Formula; Space group; Theory; ΔEf [eV per atom]
C10H14Cl2N10O; P2/c; r²SCAN+rVV10; -0.27